Simulation summary

We ran PBEsol ΔSCF on r2SCAN+rVV10 geometries on a C atom (in C6H10; bonded to 3 H and C; one of 2 alike) of reacted 3-hexyne (inserted into a surface Si-O bond) on SiO2 (amorphous, dried, strained and exposed Si, free OH: 1.4/nm²) (coverage 0.69 per nm²) (remark: its lab check passed, but had no case like this; one small patch, and a learned potential made the glass; the surface is metastable, as it has a lower form; other products may be lower) and found that its core-level C 1s binding energy (from the vacuum level of the adsorbate-free surface, calibrated to one measured line) is 290.41 eV.